Calculated properties

At the r2SCAN+rVV10 level, a C substitutional on Se (CSe) in Ge4SeS3 [P-1, no. 2] (atomically ordered alloy) (remark: this charge state isn't settled) shows a Q_Bader(C), q = 0 of -1.44 e and a Q_Bader(C), q = -2 of -1.51 e.